Calculated properties

Fe₂Co₃Ni₄ [C2/m, #12], Mn substitutional on Ni (Mn_Ni) (next to 5 Co, 2 Fe and 5 Ni), 1 of 16 replaced / MACE-MPA-0 (machine-learned potential) / substitution energy E_sub: 0.20 eV
Bi₂O₂Te (bismuth oxytelluride) [I4/mmm, #139], N substitutional on Te (N_Te), 1 of 5 replaced / PET-OMAD-S (machine-learned potential) / substitution energy E_sub: 5.10 eV
KLa2TaO6 [R3], Sr substituting for K, 1 in 4 / r²SCAN (remark: doubtful: the cells may differ in a second way, such as a distortion that only some of them made, so their differences needn't come from the stated change) / substitution energy E_sub: -1.22 eV
Zr₄S₅SeTe₂ [Pm, #6], N substitutional on S (N_S) (site 5 of 5), 1 of 15 replaced / optB88-vdW (remark: doubtful: it includes the strain energy of another functional's geometry) / substitution energy E_sub: 0.77 eV
Mg2Pt6B [Fm-3m], Cd substituting for Mg, 1 in 8 / r2SCAN+SOC (remark: doubtful: it includes the strain energy of another functional's geometry) / substitution energy E_sub: 1.39 eV
In3Se4 [R-3m], Ti substituting for In (3-fold site), 1 in 12 / BEEF-vdW (remark: doubtful) / substitution energy E_sub: -1.14 eV
TiHf₂TaSe₈ [P2/m, #10], Nb substitutional on Hf (Nb_Hf) (site 1 of 2), 1 of 4 replaced / r2SCAN+D3(BJ) / substitution energy E_sub: 1.89 eV
BaCaMg [C2/m], Zr substituting for Ca, 1 in 12 / HSE06 / substitution energy E_sub: 1.87 eV
InFeB₂O₆ [R3̄, #148], Zn substitutional on In (Zn_In), 1 of 4 replaced / HSE06 (remark: not the ground state; doubtful: it includes the strain energy of another functional's geometry) / substitution energy E_sub: 3.13 eV
YV₂Pd₉ [P4/mmm, #123], In substitutional on Pd (In_Pd) (site 2 of 4), 1 of 18 replaced / PBEsol / substitution energy E_sub: 0.02 eV
AuAl [P3̄1m, #162], Sn substitutional on Al (Sn_Al), 1 of 18 replaced / r2SCAN+SOC (remark: doubtful: it includes the strain energy of another functional's geometry) / substitution energy E_sub: 1.18 eV
Sc₄PtZn₂Ga [R3̄m, #166], Ti substitutional on Sc (Ti_Sc) (8-fold site), 1 of 16 replaced / r2SCAN+SOC (remark: doubtful: it includes the strain energy of another functional's geometry) / substitution energy E_sub: 0.68 eV
MgAg2In [Fm-3m], Cd substituting for Ag, 1 in 16 / LDA (remark: doubtful: it includes the strain energy of another functional's geometry) / substitution energy E_sub: 0.61 eV
Cu3SbSe4 [I-42m], As substituting for Sb, 1 in 4 / LDA (remark: doubtful: it includes the strain energy of another functional's geometry) / substitution energy E_sub: 0.30 eV
CaZnTeO₅ [C2/c, #15], Cd substitutional on Zn (Cd_Zn), 1 of 4 replaced / HSE06 / substitution energy E_sub: 1.50 eV
La2Cu4Ge3As [P4mm], Si substituting for Ge (site 1 of 3), 1 in 9 / LDA (remark: doubtful: it includes the strain energy of another functional's geometry) / substitution energy E_sub: -0.10 eV